Computed values

CdSr2Sb2 in No. 36 | MACE-MPA-0 (machine-learned potential) | shear modulus (Hill average) 16.22 GPa | Young's modulus (Hill average) 40.66 GPa | Poisson's ratio (Hill average) 0.253 | longitudinal speed of sound in a polycrystal 3.068 km/s | transverse speed of sound in a polycrystal 1.764 km/s | elastic Debye temperature 180.3 K
Ba2AlGeP in P21/m, on the lattice of Ba2AlSnP | DFT-PBEsol | shear modulus (Hill average) 11.43 GPa | Young's modulus (Hill average) 29.11 GPa | Poisson's ratio (Hill average) 0.274 | longitudinal speed of sound in a polycrystal 3.030 km/s | transverse speed of sound in a polycrystal 1.692 km/s